DFT results

tetragonal MoSi2W2 in P4/mbm, No. 127 by DFT-PBEsol → formation enthalpy -0.13 eV atom⁻¹
B1 SeY by SCAN → formation enthalpy -1.98 eV atom⁻¹
HfNi4Au in F-43m by DFT (LDA) → formation enthalpy -0.51 eV atom⁻¹
TaNbC2 in C2/m by revTPSS (remark: doubtful: it includes the strain energy of another functional's geometry) → formation enthalpy -0.46 eV atom⁻¹
rhombohedral Al2CaSb2 in R-3m, No. 166 by PET-OMAD-S (machine-learned potential) → formation enthalpy -0.41 eV atom⁻¹
monoclinic BrClIn2Te2 in Cm, No. 8 by vdW-DF-cx (remark: doubtful: it includes the strain energy of another functional's geometry) → formation enthalpy -0.67 eV atom⁻¹
Ni2Ir2GeSi in P4/mmm by WC (remark: doubtful: it includes the strain energy of another functional's geometry) → formation enthalpy -0.25 eV atom⁻¹
triclinic H3Se2 in P1, No. 1 by PET-OMAD-S+D3(BJ) (machine-learned potential) → formation enthalpy 0.03 eV atom⁻¹
tetragonal O8Ta3Ti in I-42m, No. 121 by DFT-PBEsol → formation enthalpy -2.62 eV atom⁻¹
trigonal Na2SSe3Ta2 in P3m1, No. 156 by PET-OMat-S (machine-learned potential) → formation enthalpy -0.99 eV atom⁻¹
AlMnNi2C in P4/mmm by PET-OMat-S (machine-learned potential) → formation enthalpy -0.25 eV atom⁻¹
tetragonal RuS4Sr2 in I4/mmm, No. 139 by OFR2 → formation enthalpy -1.27 eV atom⁻¹
cubic AuPt4U in F-43m, No. 216 by DFT-PBEsol → formation enthalpy -0.52 eV atom⁻¹
orthorhombic F2I2Ru in Cmmm, No. 65 by MS-PBEl (remark: not the ground state; doubtful: it includes the strain energy of another functional's geometry) → formation enthalpy -0.77 eV atom⁻¹
Ir5NiSi6 in C2/m by DFT (r2SCAN) (remark: doubtful: it includes the strain energy of another functional's geometry) → formation enthalpy -0.44 eV atom⁻¹
tetragonal As2CLi2 in I4/mmm, No. 139 by DFT-PBEsol → formation enthalpy 0.27 eV atom⁻¹
rhombohedral AlIn2N5Sc2 in R3m, No. 160 by AM05 (remark: doubtful: it includes the strain energy of another functional's geometry) → formation enthalpy -0.86 eV atom⁻¹
ZrAgGe in I4/mmm by PET-OMat-S (machine-learned potential) → formation enthalpy -0.47 eV atom⁻¹
Mg2Hf2Ti in I4/mmm by PET-OMat-S (machine-learned potential) → formation enthalpy 0.01 eV atom⁻¹
SnWSe4 in P2/m by r2SCAN+rVV10 (remark: doubtful: it includes the strain energy of another functional's geometry) → formation enthalpy -0.33 eV atom⁻¹
Ir4In3Pb3 in P2/m by rMS-RPBEl → formation enthalpy 0.15 eV atom⁻¹
monoclinic CrPb in P2_1, No. 4 by DFT (r2SCAN) → formation enthalpy 0.34 eV atom⁻¹
monoclinic Cd2MgO5Sn2 in Cm, No. 8 by DFT-PBEsol → formation enthalpy -1.38 eV atom⁻¹
PICl6 in P-421m by r2SCAN+D3(BJ) → formation enthalpy -0.74 eV atom⁻¹